SnMgN₂ (Pna2₁, #33) / DFT-r2SCAN / maximum electromechanical coupling coefficient k_t²: 7.8 % / maximum longitudinal piezoelectric coefficient d33: 8.8 pC/N / maximum longitudinal piezoelectric constant e33: 1.31 C/m² / largest thin-film transverse piezoelectric coefficient e31,f: 1.06 C/m² / maximum longitudinal piezoelectric voltage coefficient: 81.1 mV m/N / largest ratio of the squared effective piezoelectric coefficient e31,f to the absolute permittivity: 11.3 GPa